| Formula | Symmetry | Case | Theory | Remark | Quadrupole coupling eQVzz/h of ⁷⁵As [MHz] | Net spin on the atom (in its Voronoi cell) [electrons] |
|---|---|---|---|---|---|---|
| zinc blende GaAs | F-43m | As–Ga defect pair (As_Ga–Ga_As), charge +1, spin 1/2, about Cs symmetry, nucleus: As with 4 Ga at 2.44 to 2.48 Å, 3.98 Å from the atom with the most spin, mean of 2 alike | PBEsol on HSE06 geometries | probably depends on the cell's size; sensitive to the k-mesh | 12.6 | 0.061 |